Simulation summary

compound	system	method	remark	equivalent sphere diameter below which it is more stable than the wurtzite (P63mc) phase (at that phase's density) [nm]
Wulff-shaped particle of zinc blende (F-43m) GaN	with water at a chemical potential of -1.0 eV from a free molecule's energy at 0 K, from bulk and surface energies alone	LDA on r²SCAN+rVV10 geometries	the same calculation in r2SCAN+rVV10 missed its lab check	7.6